First-principles data

Q: What does PBEsol give for neutral Vac(O) in PdPbO₂ (Imma) (32-atom cell) (remark: doubtful: the average over energy may be far from the value at the Fermi level itself, and can even change the other way)?
A: The DOS within ~0.4 eV of EF is 0.145 states/eV per atom.

Q: What does AM05 give for Cr substituting for Ag in Ag2ZnSnS4 (I-42m) (25% Cr) (remark: doubtful: the moment doesn't fit the electron count, so bands are partly filled on this k-mesh)?
A: The total magnetic moment per cell is 4.87 μB and the maximum local spin moment is 3.764 μB.

Task: estimate the r2SCAN result for the (10-10) surface of AuAg (P-3m1) (9.9 Å film) (remark: doubtful: the cells may differ in a second way, such as a distortion that only some of them made, so their differences needn't come from the stated change).
Answer: vacuum work function 4.8 eV

Task: estimate the HSE06 result for the Bi₂CaF₈(101) surface (I4/mmm) (10.0 Å film).
Answer: calculated minimum vertical band gap 5.909 eV

Task: estimate the PBEsol result for Hg(Al) in Al₂CoS₄ (I4₁/amd) (1 in 8) (remark: not the ground state).
Answer: substitution energy 3.3 eV

Task: estimate the SCAN+rVV10 result for the (001) surface of RbTlAu2I4 (I222) (13.0 Å film) (remark: doubtful: the result may owe much to the strain of another method's geometry).
Answer: calculated Eg 3.0 eV

Q: What does HSE06 give for Sr₄PSbICl (P2/m)?
A: The formation energy is -1.6 eV atom⁻¹.

Q: What does SG4 give for the AlZn₂SrSi(100) surface (I4mm) (6.4 Å film) (remark: doubtful: it includes the strain energy of another functional's geometry)?
A: The surface energy is 1.1 J/m².

Task: estimate the HSE06 result for InAl₃Ag₄Se₈ (C2).
Answer: calculated Eg 1.9 eV

Task: estimate the PBEsol result for Mn(Ru) in NiRuSrO₆ (P312) (12.5% Mn).
Answer: lattice parameter a 4.986 angstrom, unit-cell edge length c 5.305 angstrom, avg. dopant–NN distance (6 neighbors) 1.833 angstrom and lattice volume change on a per-atom basis -0.745 %

Q: What does MS-PBEl give for the Al₂ZnY₈(100) surface (C2/m) (8.8 Å film) (remark: doubtful: it includes the strain energy of another functional's geometry)?
A: The surface energy is 1.2 J/m².

Q: What does r2SCAN+rVV10+SOC give for Cu(Ge) in hexagonal-diamond Ge (P6₃/mmc) (1 in 48) (remark: doubtful: it includes the strain energy of another functional's geometry)?
A: The substitution energy is 1.5 eV.

Task: estimate the PBEsol result for a sheet of Sn4SSe7 (Cm) (1 layer) (remark: doubtful).
Answer: ionization potential (IP) 6.0 eV

Task: estimate the r2SCAN result for Si(P) in ScBaP₂O₈ (P3̄m1) (1 in 6).
Answer: substitution energy 2.0 eV

Q: What does r2SCAN give for Ni₂Rh₃Hf₃B (P6̄2m)?
A: The lattice parameter a is 6.912 angstrom and the unit-cell edge length c is 3.071 angstrom.

Task: estimate the PBEsol result for the AlNiRhMn(110) surface (F4̄3m) (6.2 Å film).
Answer: vacuum work function 4.7 eV